Computed values

Zr4Al2CN (P-3m1), neutral N vacancy, 32-atom cell by PBEsol -> density of states within about 0.4 eV of the Fermi level 0.504 states/eV per atom
WMoN2 (Pmm2) by LDA -> density of states within about 0.4 eV of the Fermi level 0.505 states/eV per atom